Calculated properties

Compound	Case	Functional	Remark	Result
Ru(0001) (clean surface)	reaction RuO4 → RuO3* + O* at a full inhibitor layer of butanal (bound by butanal → C4H7O* + ½ H2; 3.8 per nm²), 1.57 nm² cell	rev-vdW-DF2//r2SCAN+rVV10	not checked against measurements; the inhibitors move aside, over an unknown barrier	energy change of reaction from isolated reactants to adsorbed products -3.09 eV
H atom transfer from adsorbed CH3CCH to the Si-terminated Mo5Si3(110) surface, leaving CH3CC*	-	r2SCAN+rVV10//rev-vdW-DF2	not checked against measurements	reaction energy E_rxn, non-interacting separate adsorbates 0.38 eV
Cl transfer from Al(N(CH3)2)3Cl* to the Al-terminated γ-TiAl(110) surface to give Al(N(CH3)2)3* and Cl*	-	RPBE//rev-vdW-DF2	this method puts whole depositions too far uphill	reaction energy E_rxn, non-interacting separate adsorbates -0.05 eV
the reaction SiClF2* → SiF2* + Cl* on Co/Si-terminated CoSi2(110)	-	r2SCAN+rVV10//rev-vdW-DF2	not checked against measurements	reaction energy E_rxn, non-interacting separate adsorbates -0.04 eV
the reaction cyclo[CCCCHCHCH]* → CCHCHCHCC* on Si-terminated tetragonal WSi2(112)	-	rev-vdW-DF2	not checked against measurements	reaction energy E_rxn, non-interacting separate adsorbates 0.82 eV
the reaction Co(acac)* → Co(CH3C(O)CHC(CH2)O)* + H* on Co(0001)	acac: acetylacetonate	RPBE//rev-vdW-DF2	this method puts whole depositions too far uphill	reaction energy E_rxn, non-interacting separate adsorbates -0.11 eV
otherwise bare Si(001)-(2×1)	reaction SiH2CH3* → SiH(CH3)* + H* (decomposition of an adsorbed fragment; the group's H moves to a surface Si atom that is bonded to its site, and its Si atom bonds to a surface Si atom that is bonded to its site) at neighbouring atoms of two dimers in one row (Si-SiH2CH3 and Si-H), 2.36 nm² cell	RPBE//r2SCAN+rVV10	not checked against measurements; a bare dimer is flat rather than buckled in some state	energy of the products relative to the reactants 0.03 eV
the reaction MoOCl2* → MoCl2* + O* on Mo(110)	-	rev-vdW-DF2	this method puts whole depositions too far uphill	reaction energy E_rxn, non-interacting separate adsorbates -0.74 eV
amorphous Si3N4 with 4.3 NH2 and 4.3 NH per nm²	reaction N-H* + Ru(tmm)(CO)3 → N-Ru(CO)3(tmm·H)* (Ru(tmm)(CO)3 = tricarbonyl(trimethylenemethane)ruthenium) at a full inhibitor layer of hexafluoroacetylacetone (enol) (bound by Hhfac + NH2* → C5HO2F6* + NH3; 1.7 per nm²), 1.16 nm² cell	HSE06-D3(BJ)//r2SCAN+rVV10	not checked against measurements; its edge-sharing tetrahedra may be unusually reactive; one patch of a glass that a learned potential made; the slab has a lower form	energy change of reaction from isolated reactants to adsorbed products 1.20 eV
step *Rh(acac)3 → *Rh(CH3C(O)CHC(CH2)O)(acac)2 + *H on the (111) facet of rhodium	acac: acetylacetonate	rev-vdW-DF2	this method puts whole depositions too far uphill	reaction energy E_rxn, non-interacting separate adsorbates -1.20 eV
otherwise clean (2×1)-Si(001) with a lone C atom right below the active site	reaction Cl* + H* → HCl(g) (recombinative desorption) at neighbouring atoms of two dimers in one row (Si-Cl and Si-H), 2.36 nm² cell	rev-vdW-DF2//r2SCAN+rVV10	not checked against measurements; a bare dimer is flat rather than buckled in some state; a state with two lone dangling bonds may have a lower, spin-polarized form	reaction energy to the separated products 2.85 eV; reaction energy with products still adsorbed 2.56 eV; E_des of the gaseous product 0.29 eV
CHNH2* dissociation into NH2* and CH* on the Al/Sc-terminated Al3Sc(111) surface	-	RPBE//rev-vdW-DF2	not checked against measurements	reaction energy E_rxn, non-interacting separate adsorbates -0.28 eV
hydroxylated monoclinic ZrO2(-111) facet bearing 4.5 bridging OH groups per square nanometer	reaction [C4H9S]* + Hf(NMe2)4 → NMe2* + [C4H9S]Hf(NMe2)3 (Hf(NMe2)4 = tetrakis(dimethylamido)hafnium) at a full inhibitor layer of butanethiol (bound by BuSH + OH* → C4H9S* + H2O; 3.0 per nm²), less one molecule per cell,, 1.33 nm² cell	ωB97M-V//r2SCAN+rVV10	not checked against measurements	reaction energy to the fully separated products, referenced to the separated reactants 0.82 eV
fluorinated β-Ga2O3(010) with 11.6 F/nm²	ligand transfer F* + Zn(C2H5)2 → C2H5* + ZnF(C2H5), which hands C2H5 to a top Ga atom (originally bonded to 3 F and 2 O), 1.37 nm² cell	ωB97M-V//r2SCAN+rVV10	not checked against measurements; the surface is metastable, as it has a lower form	overall reaction energy for the lowest-energy surface structure found, separated reactants to separated products -0.26 eV
surface reaction SiCl3I* → SiCl3* + I* on the Si-terminated IrSi(011) surface (axes b < a < c)	-	rev-vdW-DF2	not checked against measurements	reaction energy E_rxn, non-interacting separate adsorbates -1.73 eV
the reaction BH2N(C(CH3)(NCH(CH3)2))(CH(CH3)2)* → BHN(C(CH3)(NCH(CH3)2))(CH(CH3)2)* + H* on Cu(111)	-	optB88-vdW//rev-vdW-DF2	not checked against measurements	reaction energy E_rxn, non-interacting separate adsorbates 0.37 eV
bare m-HfO2(-111) surface	etch step PF3(g) → F (on 1 Hf) + PF2 (on 2 Hf and 1 O) (PF3 breaking its P-F bond), 1.31 nm² cell	ωB97M-V//r2SCAN+rVV10	not checked against measurements	E(product) − E(separated reactants) -1.45 eV
amorphous SiO2 with 4.1 OH/nm²	reaction [C4H12NSi]* + Ru(cymene)(chd) → [C4H12NSi]Ru(cymene)* + chd (Ru(cymene)(chd) = (1,3-cyclohexadiene)(p-cymene)ruthenium) at a full inhibitor layer of bis(dimethylamino)dimethylsilane (bound by SiMe2(NMe2)2 + H* → SiC4H12N* + C2H7N; 2.1 per nm²), 1.45 nm² cell	ωB97M-V//r2SCAN+rVV10	not checked against measurements; a spectator ligand has slipped on or left its metal; one patch of a glass that a learned potential made; the slab has a lower form	reaction energy to the fully separated products, referenced to the separated reactants 2.57 eV
Al(N(CH3)2)F2(ad) dissociation to Al(N(CH3)2)F(ad) + F(ad) over Al3Ti(110) (Al termination)	-	r2SCAN+rVV10//rev-vdW-DF2	this method puts whole depositions too far uphill	reaction energy E_rxn, non-interacting separate adsorbates 0.58 eV
H-terminated Si(110) except at the reaction site	reaction GeCl2(g) → GeCl2* (addition to dangling bonds; the Ge atom bridges the two sites) at two bonded surface atoms (bare Ge and bare Ge), 1.25 nm² cell	HSE06-D3(BJ)//r2SCAN+rVV10 with a ωB97M-V cluster correction	not checked against measurements	energy of the product relative to the separated reactants -0.85 eV
transfer of one I atom from adsorbed cyclo[CH(SiI3)CHCHCHCH] to the surface, giving cyclo[CH(SiI2)CHCHCHCH]*, on the silicon-terminated (10-12) facet of NbSi2	-	optB88-vdW//rev-vdW-DF2	not checked against measurements; a bond is so stretched that an adsorbate may be little more than its pieces	reaction energy E_rxn, non-interacting separate adsorbates -1.56 eV
O atom transfer from adsorbed MoOI2 to the Si-terminated Mo3Si(110) surface, leaving MoI2*	-	RPBE//rev-vdW-DF2	this method puts whole depositions too far uphill	reaction energy E_rxn, non-interacting separate adsorbates 0.15 eV
CH3CH(C)NCHCNC(CH2)CH2(ads) → CH3CH(C)NCHCNC(CH)CH2(ads) + H(ads) on the Ni(111) surface	-	optB88-vdW//rev-vdW-DF2	not checked against measurements	reaction energy E_rxn, non-interacting separate adsorbates 0.62 eV
bare Ir(111)	reaction C5H5* + H* → CpH (ligand's removal by adsorbed hydrogen; following CpH → C5H5* + H*), 1.02 nm² cell	rev-vdW-DF2//r2SCAN+rVV10	not checked against measurements	reaction energy to the separated products 2.48 eV; reaction energy with products still adsorbed 0.56 eV; E_des of the gaseous product 1.92 eV
BPSG oxide with atomic ratios B/Si = 3/14 and P/Si = 2/14 (simulation cell Si28B6P4O75)	reaction Si-O + HF → Si-F + H-O of one molecule with one Si-O bond, at one 1.61 Å bond picked as typical, with the attacked Si bonded to 4 O, and the leaving O to 2 Si at an angle of 137° to the bond	rev-vdW-DF2 on r2SCAN+rVV10 geometries	the same calculation in r2SCAN+rVV10 missed its lab check on reaction energies; the glass is a bond-switching model	reaction energy relative to the gas-phase molecule and the pristine glass (negative = exothermic) -0.06 eV
the reaction BHCl* → BCl* + H* on W(110)	-	optB88-vdW//rev-vdW-DF2	not checked against measurements	reaction energy E_rxn, non-interacting separate adsorbates -0.22 eV
amorphous Al2O3 with 7.2 OH/nm²	reaction [C6H6N]* + WF6 → F* + [C6H6N]WF5 at a full inhibitor layer of aniline (bound by aniline + OH* → C6H6N* + H2O; 4.5 per nm²), less one molecule per cell,, 1.11 nm² cell	optB88-vdW//r2SCAN+rVV10	not checked against measurements; one patch of a glass that a learned potential made; the slab has a lower form	reaction energy to the fully separated products, referenced to the separated reactants 0.01 eV
reaction of adsorbed H2O with adsorbed Cl to form adsorbed HCl and adsorbed OH on the Al-terminated (100) facet of RuAl	-	RPBE//rev-vdW-DF2	not checked against measurements	reaction energy E_rxn, non-interacting separate adsorbates 0.89 eV
dissociation of adsorbed Ta(N(CH3)2)4 into adsorbed Ta(N(CH3)2)3 and N(CH3)2 on Al-terminated Al3Ta(110)	-	optB88-vdW//rev-vdW-DF2	this method puts whole depositions too far uphill	reaction energy E_rxn, non-interacting separate adsorbates -1.00 eV
Al(CH3)F* dissociation into AlF* and CH3* on the Al/Rh-terminated RhAl(110) surface	-	rev-vdW-DF2	this method puts whole depositions too far uphill	reaction energy E_rxn, non-interacting separate adsorbates 0.16 eV
elementary step HCHO* → CH2* + O* on β-Mo2N(001) (Mo/N termination)	-	r2SCAN+rVV10//rev-vdW-DF2	not checked against measurements	reaction energy E_rxn, non-interacting separate adsorbates -0.49 eV
OSG network (SiCOH) of composition Si27C18O45H54 with 1.5 silicon atoms per CH3 group	reaction Si-O + NH3 → Si-NH2 + H-O of one molecule with one Si-O bond, at one 1.61 Å bond picked as typical, with the attacked Si bonded to 4 O, and the leaving O to 2 Si at an angle of 139° to the bond	rev-vdW-DF2 on r2SCAN+rVV10 geometries	the same calculation in r2SCAN+rVV10 missed its lab check on reaction energies; the glass is a bond-switching model	reaction energy relative to the gas-phase molecule and the pristine glass (negative = exothermic) 0.75 eV